First-principles data

[transition-state theory with Eckart tunneling on ωB97M-V//ωB97X-D3(BJ)] Cl + Ga(C2H5)3 → HCl + Ga(CH3CH)(C2H5)2 (abstraction, gas phase) (remark: in ωB97M-V at 300 °C it's limited by collisions, so only an upper bound; overstated, as the saddle lies below the reactants; the pair may be trapped as a complex): log10(k_∞/k_coll) at 100 °C = 0.0, log10(k_∞/k_coll) at 200 °C = 0.0, log10(k_∞/k_coll) at 300 °C = 0.0, log10(k_∞/k_coll) at 400 °C = 0.0
[transition-state theory with Eckart tunneling on ωB97M-V//ωB97X-D3(BJ)] the gas-phase abstraction ScCp2Cl + SiH3 → ScCp2 + SiH3Cl (remark: not checked against measurements; overstated, as the saddle lies below the reactants): log10(k_∞/k_coll) at 100 °C = -2.9, log10(k_∞/k_coll) at 200 °C = -3.3, log10(k_∞/k_coll) at 300 °C = -3.6, log10(k_∞/k_coll) at 400 °C = -3.9
[transition-state theory with Eckart tunneling on ωB97M-V//ωB97X-D3(BJ)] gas-phase formation of WBr4I and SiH2BrI from WBr5 and SiH2I2 via ligand exchange (remark: not checked against measurements; strong spin-orbit coupling is left out): log10(k_∞/k_coll) at 100 °C = -15.2, log10(k_∞/k_coll) at 200 °C = -13.4, log10(k_∞/k_coll) at 300 °C = -12.3, log10(k_∞/k_coll) at 400 °C = -11.4
[transition-state theory with Eckart tunneling on ωB97M-V//ωB97X-D3(BJ)] gas-phase insertion pathway from SiH(CH3)3 + SiCl2 to CH3Si(CH3)2SiHCl2 (remark: this method missed its lab check on rates; may be far slower at low pressure): log10(k_∞/k_coll) at 100 °C = -13.3, log10(k_∞/k_coll) at 200 °C = -11.6, log10(k_∞/k_coll) at 300 °C = -10.5, log10(k_∞/k_coll) at 400 °C = -9.7
[transition-state theory with Eckart tunneling on ωB97M-V//ωB97X-D3(BJ)] Cu(Me-amd)(g) + Cl(g) → Cu(CH3NC(CH3)NCH2)(g) + HCl(g), Me-amd: N,N'-dimethylacetamidinate (remark: not checked against measurements; in ωB97M-V at 300 °C it's limited by collisions, so only an upper bound; overstated, as the saddle lies below the reactants; the pair may be trapped as a complex): log10(k_∞/k_coll) at 100 °C = 0.0, log10(k_∞/k_coll) at 200 °C = 0.0, log10(k_∞/k_coll) at 300 °C = 0.0, log10(k_∞/k_coll) at 400 °C = 0.0
[transition-state theory with Eckart tunneling on ωB97M-V//ωB97X-D3(BJ) (ωB97X-V for some structures)] silyl-transfer reaction NiCl2 + SiHCl3 → Ni(SiCl3)Cl + HCl in the gas phase (remark: not checked against measurements; needs a change of spin, so may be far slower; another path, which needs no crossing of spins, may set the rate): log₁₀ reaction probability per collision (100 °C, singlet surface, high-pressure limit) = -17.5, log₁₀ reaction probability per collision (200 °C, singlet surface, high-pressure limit) = -14.7, log₁₀ reaction probability per collision (300 °C, singlet surface, high-pressure limit) = -12.8, log₁₀ reaction probability per collision (400 °C, singlet surface, high-pressure limit) = -11.5
[transition-state theory with Eckart tunneling on ωB97M-V//ωB97X-D3(BJ)] gas-phase protolysis Pt(CH3)3Cp + N2H4 → Pt(NH2NH)(CH3)3 + CpH (remark: this method missed its lab check on rates): log10(k_∞/k_coll) at 100 °C = -20.5, log10(k_∞/k_coll) at 200 °C = -17.5, log10(k_∞/k_coll) at 300 °C = -15.5, log10(k_∞/k_coll) at 400 °C = -14.1
[transition-state theory with Eckart tunneling on ωB97M-V//ωB97X-D3(BJ)] gas-phase oxidative addition Mo(EtCp)2 + H2O → MoH(EtCp)2(OH) (remark: this method missed its lab check on rates; needs a change of spin, so may be far slower; another path, which needs no crossing of spins, may set the rate; may be far slower at low pressure): log₁₀ reaction probability per collision (100 °C, singlet surface, high-pressure limit) = -13.7, log₁₀ reaction probability per collision (200 °C, singlet surface, high-pressure limit) = -12.1, log₁₀ reaction probability per collision (300 °C, singlet surface, high-pressure limit) = -10.9, log₁₀ reaction probability per collision (400 °C, singlet surface, high-pressure limit) = -10.1
[transition-state theory with Eckart tunneling on ωB97M-V//ωB97X-D3(BJ)] gas-phase oxidative addition Ru(cod)(CO)2 + SiH2Cl2 → Ru(SiH2Cl)(cod)Cl(CO)2, cod: 1,5-cyclooctadiene (remark: this method missed its lab check on rates; overstated, as the saddle lies below the reactants; may be far slower at low pressure): log10(k_∞/k_coll) at 100 °C = -4.5, log10(k_∞/k_coll) at 200 °C = -5.0, log10(k_∞/k_coll) at 300 °C = -5.4, log10(k_∞/k_coll) at 400 °C = -5.6
[transition-state theory with Eckart tunneling on ωB97M-V//ωB97X-D3(BJ)] gas-phase proton-transfer reaction Ta(CH3)3Cl2 + PH3 → Ta(CH3)3(PH2)Cl + HCl (remark: this method missed its lab check on rates): log10(k_∞/k_coll) at 100 °C = -24.8, log10(k_∞/k_coll) at 200 °C = -20.4, log10(k_∞/k_coll) at 300 °C = -17.5, log10(k_∞/k_coll) at 400 °C = -15.5
[transition-state theory with Eckart tunneling on ωB97M-V//ωB97X-D3(BJ)] Ru(cymene)(tmm) + CH3 → Ru(cyclo[C(CH(CH3)2)CHCHC(CH2)CHCH])(tmm) + CH4 in the gas phase, cymene: p-cymene, tmm: trimethylenemethane (remark: not checked against measurements): log10(k_∞/k_coll) at 100 °C = -10.3, log10(k_∞/k_coll) at 200 °C = -9.3, log10(k_∞/k_coll) at 300 °C = -8.6, log10(k_∞/k_coll) at 400 °C = -8.0
[transition-state theory with Eckart tunneling on ωB97M-V//ωB97X-D3(BJ)] gas-phase proton-transfer reaction PtF6 + H2O2 → Pt(OOH)F5 + HF (remark: this method missed its lab check on rates; in ωB97M-V at 300 °C it's limited by collisions, so only an upper bound; overstated, as the saddle lies below the reactants; strong spin-orbit coupling is left out): log10(k_∞/k_coll) at 100 °C = 0.0, log10(k_∞/k_coll) at 200 °C = 0.0, log10(k_∞/k_coll) at 300 °C = 0.0, log10(k_∞/k_coll) at 400 °C = 0.0
[transition-state theory with Eckart tunneling on ωB97M-V//ωB97X-D3(BJ)] the gas-phase reaction MoH2Cp2 + Si(NH2)(OSiH3)3 → MoH2(NH2)Cp + Si(OSiH3)3(cyclo[CHCHCHCHCH]), second reactant: a molecular model of an amino group on oxide; surface modeled: silicon oxynitride (remark: not checked against measurements; another of the model's groups binds in the highest saddle, which may lie too low; part of the path wasn't followed, so the barrier may be higher): log10(k_∞/k_coll) at 100 °C = -41.3, log10(k_∞/k_coll) at 200 °C = -34.4, log10(k_∞/k_coll) at 300 °C = -29.9, log10(k_∞/k_coll) at 400 °C = -26.7
[transition-state theory with Eckart tunneling on ωB97M-V//ωB97X-D3(BJ)] the gas-phase ligand exchange TiI4 + GeH4 → TiHI3 + GeH3I (remark: not checked against measurements): log10(k_∞/k_coll) at 100 °C = -20.9, log10(k_∞/k_coll) at 200 °C = -17.2, log10(k_∞/k_coll) at 300 °C = -14.7, log10(k_∞/k_coll) at 400 °C = -12.9
[transition-state theory with Eckart tunneling on ωB97M-V//ωB97X-D3(BJ)] addition reaction OsO4 + SiH2Cl2 → OsO3(SiH2ClO)Cl in the gas phase (remark: not checked against measurements; may be far slower at low pressure): log10(k_∞/k_coll) at 100 °C = -20.2, log10(k_∞/k_coll) at 200 °C = -16.9, log10(k_∞/k_coll) at 300 °C = -14.8, log10(k_∞/k_coll) at 400 °C = -13.2
[transition-state theory with Eckart tunneling on ωB97M-V//ωB97X-D3(BJ) (ωB97X-V for some structures)] gas-phase reaction MoOF4 + Si(OCH3)(OSiH3)3 → Mo(OSi(OSiH3)3)(CH3O)F4, second reactant: a molecular model of a methoxy group; surface modeled: silica (remark: not checked against measurements): log10(k_∞/k_coll) at 100 °C = -15.4, log10(k_∞/k_coll) at 200 °C = -13.7, log10(k_∞/k_coll) at 300 °C = -12.6, log10(k_∞/k_coll) at 400 °C = -11.8